dissociation of adsorbed RuO3 into adsorbed RuO2 and O on C-precovered Ru(0001) (3.9 C atoms per nm²), 1.02 nm² of surface per periodic cell; rev-vdW-DF2 (remark: the search may have missed a lower arrangement of the layer); stretched Ru-O bond length in the TS geometry (bond breaking) 2.33 angstrom; imaginary frequency of the transition state (magnitude, rigid slab) 191 cm⁻¹; net charge on the adsorbate at the saddle point (Bader partitioning) -0.83 e; ZPE correction to the forward barrier -0.03 eV